Simulation summary

| compound | case | theory | remark | calculated median HOMO–LUMO gap at the Γ point, tail states included [eV] |
|---|---|---|---|---|
| porous organosilicate glass (SiCOH) with a CH3:Si ratio of 2:3 (Si₂₇C₁₈O₄₅H₅₄ model) | 5 configurations, 144 atoms/cell | r2SCAN+rVV10 | the glass is a bond-switching model | 6.24 |
| amorphous SiO2 of ordinary density, built by bond switching | over 5 cells of 108 atoms | PBE0-D3(BJ) on r2SCAN+rVV10 geometries | the glass is a bond-switching model | 8.31 |
| glassy TiO₂ | 5 configurations, 108 atoms/cell | PBE0-D3(BJ) on r2SCAN+rVV10 geometries | a learned potential made the glass | 4.96 |